Re7B3 (#186); DFT-PBEsol; lattice constant a 7.486 Å; lattice constant c 4.883 Å; vs measured: a = 7.5, c = 4.88 Å (hexagonal)